Computed values

compound & system & theory & remark & vacuum level offset between the modified and unmodified surfaces (modified minus unmodified), referenced to the bulk-like region of the slab [eV] \\
\hline
Si(110):H with one H on every top-layer Si atom, after uptake of 3.2 HF per nm² & surface unit cell of 1.25 nm² & RPBE//r2SCAN+rVV10 & a rebuilt layer, which a real surface needn't reach; r2SCAN+rVV10 missed its lab check on level shifts & 0.38 \\